Calculated properties

r²SCAN gives antipolar orthorhombic (Pbca) HfO2 with Al on 12.5% of the cation sites and compensating vacancies on 3.12% of the O sites, with the dopants filling adjacent cation planes in turn, normal to the polar phase's a axis (stress-free, Hf28Al4O62 cell) (remark: not checked against measurements) a relative energy with respect to the ferroelectric Pca2_1 phase of 11.0 meV per formula unit.
LDA gives Sc:HfO2 in the antipolar Pbca phase, 12.5 cation% Sc, with compensating V_O on 3.12% of O sites (stress-free, one quasi-random Hf28Sc4O62 cell) (remark: not checked against measurements) a relative energy with respect to the ferroelectric Pca2_1 phase of -5.7 meV per formula unit.
r²SCAN gives P21/c-phase HfO2 with 3.12% of cation sites Gd, 3.12% of cation sites Sc and 1.56% of O sites vacant to compensate charge (stress-free, one quasi-random Hf30GdScO63 cell) (remark: not checked against measurements) a relative energy with respect to the ferroelectric Pca2_1 phase of -54.8 meV per formula unit.
HSE06 on r2SCAN+rVV10 geometries gives tetragonal (P42/nmc) HfO2 with Al on 6.25% of the cation sites, Ce on 3.12% of the cation sites and compensating vacancies on 1.56% of the O sites (stress-free, one quasi-random Hf29Al2CeO63 cell) (remark: the same calculation in r2SCAN+rVV10 missed its lab check; the tetragonal cell is distorted, and is tetragonal only on average) a relative energy with respect to the ferroelectric Pca2_1 phase of -11.7 meV per formula unit.
r²SCAN gives monoclinic P21/c ZrO2 doped with 12.5% Ce on the cation sites (stress-free, one quasi-random Zr28Ce4O64 cell) (remark: not checked against measurements) a relative energy with respect to the ferroelectric Pca2_1 phase of -25.3 meV per formula unit.
HSE06 on r2SCAN+rVV10 geometries gives Sm-substituted m-phase Hf0.5Zr0.5O2 (P21/c) with a Sm cation fraction of 6.25% and a compensating O-vacancy fraction of 1.56% (stress-free, one quasi-random Hf15Zr15Sm2O63 cell) (remark: not checked against measurements) a relative energy with respect to the ferroelectric Pca2_1 phase of -53.4 meV per formula unit.
r2SCAN+rVV10 gives Ge-doped t-Hf0.5Zr0.5O2 (P42/nmc, 9.38% Ge on cation sites) (stress-free, one quasi-random Zr15Hf14Ge3O64 cell) (remark: this method missed its lab check) a relative energy with respect to the ferroelectric Pca2_1 phase of -17.8 meV per formula unit.
r2SCAN+rVV10 predicts that gallium and tantalum co-doped tetragonal-phase Hf0.5Zr0.5O2 (P42/nmc), at 12.5% and 12.5% of cation sites, respectively (stress-free, one quasi-random Hf12Zr12Ga4Ta4O64 cell) (remark: this method missed its lab check) has a relative energy with respect to the ferroelectric Pca2_1 phase of -8.9 meV per formula unit.